Calculated properties

According to r²SCAN, orthorhombic Y2Mg3Co2 in Cmmm has a stiffness coefficient c11 of 89.1 GPa, a stiffness coefficient c12 of 29.4 GPa, a stiffness coefficient c13 of 40.5 GPa, a stiffness coefficient c22 of 83.0 GPa, a stiffness coefficient c23 of 36.3 GPa and a stiffness coefficient c33 of 77.5 GPa.

According to r²SCAN, monoclinic SrAl2TiO6 in C2/c has an effective mass of conduction electrons along a direction inclined 20° to the reciprocal lattice vector a* of 10 m0 and a me*[010] of 35 m0.